Computed values

We ran revPBE on VCl3 (R-3) and found that its density of states within about 0.2 eV of the Fermi level is 0.963 states/eV per atom, its spin polarisation near the Fermi level is 100 % and its largest spin moment on one atom is 1.820 μB. We ran r²SCAN+rVV10 on a (110)-oriented δ-TiH2 surface (Fm-3m, #225) (13.9 Å film) and found that its density of states within about 0.2 eV of the Fermi level is 0.506 states/eV per atom. When a (010)-oriented W3GeSi5 surface (Fmm2, #42) (20.7 Å film) is calculated with r2SCAN, the density of states within about 0.2 eV of the Fermi level is 0.327 states/eV per atom. We ran PBEsol on PdNi (P-6m2) and found that its density of states within about 0.2 eV of the Fermi level is 1.946 states/eV per atom, its mean Fermi velocity is 2.166 10⁵ m/s, its spin polarisation near the Fermi level is -81.63 %, its shear modulus (Hill average) is 64.36 GPa, its Young's modulus (Hill average) is 174.9 GPa and its elastic constant C11 is 297.6 GPa. We ran LDA on the (101) surface of Zr2Si (I4/mcm) (10.3 Å film) and found that its density of states within about 0.2 eV of the Fermi level is 0.782 states/eV per atom. We ran r2SCAN on a (010)-oriented ordered Zr0.25Ti1.75N surface (Amm2, #38) (3.5 Å film) and found that its density of states within about 0.2 eV of the Fermi level is 0.835 states/eV per atom. When a (010)-oriented Fe4Ni surface (Fmmm, #69) (6.0 Å film) is calculated with PBE, the density of states within about 0.2 eV of the Fermi level is 0.949 states/eV per atom, the spin polarisation near the Fermi level is -57.33 % and the largest spin moment on one atom is 2.858 μB. When the (111) surface of Ta (Im-3m) (6.6 Å film) is calculated with PBEsol, the density of states within about 0.2 eV of the Fermi level is 1.147 states/eV per atom. We ran PBE+D3(BJ) on TiS2 (P-3m1, #164) and found that its density of states within about 0.2 eV of the Fermi level is 0.177 states/eV per atom and its mean Fermi velocity is 3.335 10⁵ m/s. When In2GaSb3 (P3m1, #156) is calculated with AM05 (remark: doubtful), the density of states within about 0.2 eV of the Fermi level is 0.022 states/eV per atom. We ran PBEsol on the (100) surface of LaAgCoGe2 (I-4m2) (4.2 Å film) and found that its density of states within about 0.2 eV of the Fermi level is 0.725 states/eV per atom and its largest spin moment on one atom is 0.001 μB. We ran r²SCAN+rVV10 on a (11-20)-oriented TaPbSe2 surface (P-6m2, #187) (5.1 Å film) and found that its density of states within about 0.2 eV of the Fermi level is 0.477 states/eV per atom. We ran r2SCAN on a (001)-oriented ZrB12 surface (Fm-3m, #225) (7.4 Å film) and found that its density of states within about 0.2 eV of the Fermi level is 0.203 states/eV per atom. We ran PBE+U on a (101) film of CuO (about 8 Å thick) and found that its density of states within about 0.2 eV of the Fermi level is 0.632 states/eV per atom. We ran LDA on a (110)-oriented MgAg surface (Pm-3m, #221) (6.9 Å film) (remark: doubtful) and found that its density of states within about 0.2 eV of the Fermi level is 0.340 states/eV per atom. We ran r2SCAN on a (11-20)-oriented delta-WN surface (7.2 Å film) and found that its density of states within about 0.2 eV of the Fermi level is 0.517 states/eV per atom. We ran LDA on a (010)-oriented Pt3TeSSe4 surface (Cm, #8) (5.7 Å film) and found that its density of states within about 0.2 eV of the Fermi level is 0.450 states/eV per atom. When CoNiGeSi (Pmc2_1, #26) is calculated with r2SCAN, the density of states within about 0.2 eV of the Fermi level is 0.316 states/eV per atom. We ran PBE on a (10-10) film of AuCuSn2 (about 7 Å thick, with In for the outermost Sn) and found that its density of states within about 0.2 eV of the Fermi level is 0.456 states/eV per atom. When Fe2Pt3Ni (P2/m, #10) is calculated with RPBE, the density of states within about 0.2 eV of the Fermi level is 0.938 states/eV per atom, the spin polarisation near the Fermi level is -56.61 % and the largest spin moment on one atom is 3.008 μB. We ran PBEsol on ZrNb3C4 (R-3m, #166) and found that its density of states within about 0.2 eV of the Fermi level is 0.326 states/eV per atom. We ran PBEsol on a (110) film of RuRhAl2 (about 10 Å thick, with Ti for the outermost Al) and found that its density of states within about 0.2 eV of the Fermi level is 0.652 states/eV per atom. We ran LDA on a (110)-oriented CsCl-type RuAl surface (8.4 Å film) and found that its density of states within about 0.2 eV of the Fermi level is 0.871 states/eV per atom. When a (010)-oriented TiVO4 surface (Cmmm, #65) (6.5 Å film) is calculated with PBEsol, the density of states within about 0.2 eV of the Fermi level is 0.252 states/eV per atom, the spin polarisation near the Fermi level is 98.02 % and the largest spin moment on one atom is 0.723 μB. We ran BLYP on the (11-20) surface of TaS (P-6m2) (6.5 Å film) and found that its density of states within about 0.2 eV of the Fermi level is 0.685 states/eV per atom. We ran optB88-vdW on a (001) film of FeCo2 (about 8 Å thick ({0001} on the underlying hexagonal axes), with Mn for the outermost Fe) and found that its density of states within about 0.2 eV of the Fermi level is 1.156 states/eV per atom, its spin polarisation near the Fermi level is -34.73 % and its largest spin moment on one atom is 3.269 μB. When a (110) film of SrMgScCd (about 8 Å thick) is calculated with LDA, the density of states within about 0.2 eV of the Fermi level is 1.242 states/eV per atom. We ran WC on rock-salt ZrN (Fm-3m) and found that its density of states within about 0.2 eV of the Fermi level is 0.335 states/eV per atom and its mean Fermi velocity is 10.16 10⁵ m/s. When a (100)-oriented CoPtGeSi surface (P2_1, #4) (14.3 Å film) is calculated with PBEsol (remark: doubtful: the k-mesh, or the interpolation on it, may be too coarse), the density of states within about 0.2 eV of the Fermi level is 0.542 states/eV per atom. When a sheet of ZrSeTe (P3m1, #156) (1 layer) is calculated with LDA, the density of states within about 0.2 eV of the Fermi level is 0.258 states/eV per atom. We ran PBE on a (111) film of In (about 9 Å thick, with Ta for the outermost In) and found that its density of states within about 0.2 eV of the Fermi level is 1.290 states/eV per atom. We ran PBE on MgAg2La (Fm-3m) and found that its density of states within about 0.2 eV of the Fermi level is 0.887 states/eV per atom and its mean Fermi velocity is 4.153 10⁵ m/s.